{"formula": "ordered Sr0.5Ca1.5RhAgN", "sg": "#69", "xc": "PBEsol", "longitudinal sound velocity vl (polycrystalline) [km s⁻¹]": 4.876, "transverse wave speed cT in a polycrystalline solid [km s⁻¹]": 2.698, "ΘD (elastic) [K]": 333.3}
{"formula": "GeNb2Si2TaTi3", "sg": "#38", "xc": "PBEsol", "longitudinal sound velocity vl (polycrystalline) [km s⁻¹]": 6.328, "transverse wave speed cT in a polycrystalline solid [km s⁻¹]": 3.464, "ΘD (elastic) [K]": 459.4}
{"formula": "Zn6Se4TeS", "sg": "C222", "xc": "PBEsol", "longitudinal sound velocity vl (polycrystalline) [km s⁻¹]": 4.355, "transverse wave speed cT in a polycrystalline solid [km s⁻¹]": 2.320, "ΘD (elastic) [K]": 272.5}
{"formula": "NbW3", "sg": "#225", "xc": "PET-OMAD-S (machine-learned potential)", "longitudinal sound velocity vl (polycrystalline) [km s⁻¹]": 4.835, "transverse wave speed cT in a polycrystalline solid [km s⁻¹]": 2.432, "ΘD (elastic) [K]": 321.6}
{"formula": "ordered V6Mo0.5W0.5Mn", "sg": "#139", "xc": "PBEsol", "longitudinal sound velocity vl (polycrystalline) [km s⁻¹]": 5.932, "transverse wave speed cT in a polycrystalline solid [km s⁻¹]": 2.368, "ΘD (elastic) [K]": 341.2}
{"formula": "ordered Ga2Si0.5Ge0.5Te", "sg": "#82", "xc": "PBEsol", "longitudinal sound velocity vl (polycrystalline) [km s⁻¹]": 4.351, "transverse wave speed cT in a polycrystalline solid [km s⁻¹]": 2.464, "ΘD (elastic) [K]": 274.9}
{"formula": "HfMnSb2", "sg": "#164", "xc": "PBEsol", "longitudinal sound velocity vl (polycrystalline) [km s⁻¹]": 3.836, "transverse wave speed cT in a polycrystalline solid [km s⁻¹]": 2.249, "ΘD (elastic) [K]": 267.4}
{"formula": "CoNi2B", "sg": "Cmcm", "xc": "PBEsol", "longitudinal sound velocity vl (polycrystalline) [km s⁻¹]": 6.443, "transverse wave speed cT in a polycrystalline solid [km s⁻¹]": 3.069, "ΘD (elastic) [K]": 492.8}